Computed values

- Y3PtAl3Si2 (space group P-62m): SevenNet-0 (machine-learned potential) (remark: without LO-TO splitting) top optical phonon 273 cm⁻¹
- MgSeO4 (space group I-4), +0.75% biaxial strain in the (001) plane: r²SCAN (remark: without LO-TO splitting) top optical phonon 916 cm⁻¹
- AgZn2AlS4 (space group I-42m): PET-MAD-S 1.6+D3(BJ) (machine-learned potential) (remark: without LO-TO splitting) top optical phonon 446 cm⁻¹
- In2GeTe (space group I-42d), +1.6% (001) biaxial strain, out-of-plane dimension fixed: GGA-PBEsol (remark: without LO-TO splitting) top optical phonon 228 cm⁻¹
- Mg2TaN3 (space group Cmc21): GGA-PBEsol (remark: without LO-TO splitting) top optical phonon 848 cm⁻¹
- Nb4Ta3Mo2 (space group P-3m1), in the Nb4W3Mo2 lattice: GGA-PBEsol (remark: without LO-TO splitting) top optical phonon 236 cm⁻¹
- RbSc2Cl7 (space group Cmmm), +3% (001) biaxial strain, out-of-plane dimension fixed: r²SCAN (remark: without LO-TO splitting) top optical phonon 273 cm⁻¹
- Hf3CN2 (space group I4/mmm): r²SCAN (remark: without LO-TO splitting) top optical phonon 583 cm⁻¹
- La2Mn2O3S2 (space group I4/mmm), on the lattice of La2Fe2O3S2: PET-OMat-S (machine-learned potential) (remark: without LO-TO splitting) top optical phonon 553 cm⁻¹
- InAl5As3Sb3 (space group P3m1), -1.5% biaxial strain parallel to (11-20): PET-OMAD-S (machine-learned potential) (remark: without LO-TO splitting) top optical phonon 364 cm⁻¹
- NiPdZn2As2 (space group P-4m2): r²SCAN (remark: without LO-TO splitting) top optical phonon 234 cm⁻¹
- BaCu2GeS3Se (space group P1), +2% (100) biaxial strain, out-of-plane dimension fixed: GGA-PBEsol (remark: without LO-TO splitting) top optical phonon 370 cm⁻¹
- L12 Pd3Sn (space group Pm-3m), +2.4% biaxial strain parallel to (001): AM05 (remark: without LO-TO splitting) top optical phonon 205 cm⁻¹
- LaAlF6 (space group R-3): GGA-PBEsol (remark: without LO-TO splitting) top optical phonon 617 cm⁻¹
- Sr2CuO3 (space group Immm), +1.2% biaxial strain in the (001) plane: SevenNet-0 (machine-learned potential) (remark: without LO-TO splitting) top optical phonon 470 cm⁻¹
- Sc2AuGa3 (space group P3m1): MACE-MPA-0 (machine-learned potential) (remark: without LO-TO splitting) top optical phonon 227 cm⁻¹
- Bi2OS2 (space group P4/nmm), +2.25% shear strain between [001] and [100]: rVV10 (remark: without LO-TO splitting) top optical phonon 446 cm⁻¹
- CsRbLiInH6 (space group P3m1), +1.6% (0001) biaxial strain, out-of-plane dimension fixed: r²SCAN (remark: without LO-TO splitting) top optical phonon 1363 cm⁻¹
- Fr3Cs3H2Br4 (space group C2/m): GGA-PBEsol (remark: without LO-TO splitting) top optical phonon 524 cm⁻¹
- RbPCl6 (space group C2/m): LDA (remark: without LO-TO splitting) top optical phonon 454 cm⁻¹
- Sr2Au3Si (space group R-3m): r²SCAN (remark: without LO-TO splitting) top optical phonon 197 cm⁻¹
- LiSi2As3 (space group Imm2): HSE06 (remark: without LO-TO splitting) top optical phonon 431 cm⁻¹
- ZrPtPd2 (space group P4/mmm): LDA (remark: without LO-TO splitting) top optical phonon 203 cm⁻¹
- Zr4GeSi (space group I422), -1.5% biaxial strain in the (100) plane: MACE-MPA-0 (machine-learned potential) (remark: without LO-TO splitting) top optical phonon 240 cm⁻¹